{"formula": "reaction Ir(EtCp)(cod)* → Ir(cyclo[CCH2CH2CHCHCH2CH2CH])(EtCp)* + H* on Ir(111) precovered with 5.6 CO per nm²", "case": "1.61 nm² cell, cod: 1,5-cyclooctadiene", "xc": "harmonic transition-state theory on r²SCAN+rVV10//rev-vdW-DF2", "remark": "the same calculation in rev-vdW-DF2 missed its lab check on clean surfaces' barriers; the barrier may be too high, as the path starts above the reactants' lowest state; any barrier to entering the layer is left out; may be too fast, as any rise to the separated fragments isn't counted", "common logarithm of the reaction probability per surface collision from the gas phase at 300 °C, layer blocking not included": 0.0}
{"formula": "the reaction CH3CH2OH* → CH2CH2OH* + H* on Ru(0001) precovered with 9.8 O per nm²", "case": "1.02 nm² cell", "xc": "harmonic transition-state theory on RPBE//rev-vdW-DF2", "remark": "any barrier to entering the layer is left out", "common logarithm of the reaction probability per surface collision from the gas phase at 300 °C, layer blocking not included": -14.3}
{"formula": "HBr(ads) → Br(ads) + H(ads) on Mo(321) with 7.2 Br atoms per nm² preadsorbed", "case": "1.11 nm² cell", "xc": "harmonic transition-state theory on optB88-vdW//rev-vdW-DF2", "remark": "the same calculation in rev-vdW-DF2 missed its lab check on clean surfaces' barriers; any barrier to entering the layer is left out; the saddle is mainly another motion than the bond's breaking", "common logarithm of the reaction probability per surface collision from the gas phase at 300 °C, layer blocking not included": -0.8}
{"formula": "the reaction (CH3)2NNH2* → CH3N(CH2)NH2* + H* on Rh(111) precovered with 1.9 (MeCp) per nm²", "case": "1.57 nm² cell", "xc": "harmonic transition-state theory on rev-vdW-DF2", "remark": "this method missed its lab check on clean surfaces' barriers; any barrier to entering the layer is left out; may be too fast, as any rise to the separated fragments isn't counted", "common logarithm of the reaction probability per surface collision from the gas phase at 300 °C, layer blocking not included": -0.1}
{"formula": "reaction Al(CH3CH(CH2)CH3)3* → Al(CH3CH(CH2)CH3)2* + CH3CH(CH2)CH3* on Al/Ni-terminated NiAl(110) precovered with 3.0 (EtCp) per nm²", "case": "1.64 nm² cell", "xc": "harmonic transition-state theory on RPBE//rev-vdW-DF2", "remark": "only an estimate, as no saddle converged; may be too fast, as any rise to the separated fragments isn't counted", "common logarithm of the reaction probability per surface collision from the gas phase at 300 °C, layer blocking not included": -45.7}